Simulation summary

According to rev-vdW-DF2, PCl₃ on clean Mo(110) (coverage 0.89 per nm², reacted: split into P (on Mo) and 3 × Cl (on Mo), 3 P-Cl bonds opened) has a shortest bond from adsorbate P to surface Mo of 2.38 Å.